First-principles data

crystal; symmetry; case; method; remark; result
PdNiGeSi; Pmm2; (110) surface, 4.6 Å film; DFT (PBE); -; γ_surf 0.8 J m-2
HfTi₃ intermetallic; Imm2; -; PET-OMat-S (machine-learned potential); -; cell volume per atom 19 Å^3/atom
indium gallium aluminum nitride InGa₂Al₃N₆; P1; neutral V(Ga) (site 1 of 2), 24-atom cell, from the pure elements; PET-OMat-S (machine-learned potential); -; energy of formation 7.0 eV
CuPt-type Ga₂AsSb; -; -; RPBE; doubtful; density of states N(E) averaged over approximately E_F ± 0.2 eV 0.025 states/eV per atom